{"formula": "LaYNBr3", "sg": "C2/m", "xc": "HSE06 hybrid DFT", "calculated E_g (monolayer) [eV]": 3.00}
{"formula": "CoAl2Se4", "sg": "R-3m, no. 166", "xc": "HSE06 hybrid DFT", "calculated E_g (monolayer) [eV]": 2.09}
{"formula": "SrBi2O4", "sg": "C2/m, no. 12", "xc": "r2SCAN+rVV10", "calculated E_g (monolayer) [eV]": 3.60, "calculated smallest direct gap of the isolated layer [eV]": 3.73, "calculated E_g (monolayer, with SOC) [eV]": 3.34}
{"formula": "Si2Se", "sg": "Cmcm, no. 63", "xc": "HSE06 hybrid DFT", "calculated E_g (monolayer) [eV]": 0.71}
{"formula": "Pt2SbTe3", "sg": "P-3m1", "xc": "r2SCAN+rVV10", "calculated E_g (monolayer) [eV]": 0.00}
{"formula": "IrSeBr", "sg": "P3m1, no. 156", "xc": "HSE06 hybrid DFT", "calculated E_g (monolayer) [eV]": 2.79}
{"formula": "zirconium diiodide", "sg": "P21/m, no. 11", "xc": "HSE06 hybrid DFT", "calculated E_g (monolayer) [eV]": 0.85}
{"formula": "As2S3", "sg": "P21/c", "xc": "HSE06 hybrid DFT", "calculated E_g (monolayer) [eV]": 3.19}
{"formula": "HgC10N2H8Br2", "sg": "Cmmm", "xc": "HSE06 hybrid DFT", "calculated E_g (monolayer) [eV]": 2.08}
{"formula": "Ca3MnCl8", "sg": "R-3m, no. 166", "xc": "HSE06 hybrid DFT", "calculated E_g (monolayer) [eV]": 5.63}
{"formula": "NpBr2F", "sg": "R3m, no. 160", "xc": "r2SCAN+rVV10", "calculated E_g (monolayer) [eV]": 1.88, "calculated smallest vertical gap between same-spin bands of the free-standing layer [eV]": 1.91, "calculated E_g (monolayer, with SOC) [eV]": 1.70}
{"formula": "RbFe2I8", "sg": "C2/m", "xc": "r2SCAN+U+rVV10", "calculated E_g (monolayer) [eV]": 0.91, "calculated smallest direct gap of the isolated layer [eV]": 0.92, "calculated E_g (monolayer, with SOC) [eV]": 0.84}
{"formula": "BN", "sg": "P63/mmc", "xc": "r2SCAN+rVV10", "calculated E_g (monolayer) [eV]": 5.19, "calculated smallest direct gap of the isolated layer [eV]": 5.37}
{"formula": "vanadium disulfide", "sg": "P63/mmc, no. 194", "xc": "HSE06 hybrid DFT", "calculated E_g (monolayer) [eV]": 0.58}
{"formula": "Ca(SH)Cl", "sg": "C2/m", "xc": "HSE06 hybrid DFT", "calculated E_g (monolayer) [eV]": 5.42}
{"formula": "vanadium(III) bromide", "sg": "P-1, no. 2", "xc": "HSE06 hybrid DFT", "calculated E_g (monolayer) [eV]": 2.43}
{"formula": "manganese bismuth telluride", "sg": "R-3m, no. 166", "xc": "HSE06 hybrid DFT", "calculated E_g (monolayer) [eV]": 1.40}
{"formula": "C8H4O4Sn", "sg": "C2, no. 5", "xc": "r2SCAN+rVV10", "calculated E_g (monolayer) [eV]": 2.68, "calculated smallest direct gap of the isolated layer [eV]": 2.69, "calculated E_g (monolayer, with SOC) [eV]": 2.68}
{"formula": "Nb(HPO3)2", "sg": "P-1, no. 2", "xc": "r2SCAN+rVV10", "calculated E_g (monolayer) [eV]": 0.63, "calculated smallest direct gap of the isolated layer [eV]": 0.65}
{"formula": "YFeF6", "sg": "C2/m, no. 12", "xc": "HSE06 hybrid DFT", "calculated E_g (monolayer) [eV]": 5.34}
{"formula": "Ag2ReBr6", "sg": "R-3", "xc": "HSE06 hybrid DFT", "calculated E_g (monolayer) [eV]": 2.32}
{"formula": "CmSI", "sg": "R-3m", "xc": "HSE06 hybrid DFT", "calculated E_g (monolayer) [eV]": 3.67}
{"formula": "C8H7KS2", "sg": "P21/c, no. 14", "xc": "HSE06 hybrid DFT", "calculated E_g (monolayer) [eV]": 2.81}
{"formula": "CrPSe4", "sg": "C2/m, no. 12", "xc": "r2SCAN+rVV10", "calculated E_g (monolayer) [eV]": 0.73, "calculated smallest vertical gap between same-spin bands of the free-standing layer [eV]": 1.12}